Computed values

r2SCAN+rVV10 run on ferroelectric o-phase (Pca21) of bulk Hf0.5Zr0.5O2, ordered alloy, at -2% biaxial strain in its (111) plane (remark: not checked against measurements) finished: edge a of its 12-atom cell = 5.197 Å, edge b of its 12-atom cell = 5.000 Å, edge c of its 12-atom cell = 5.024 Å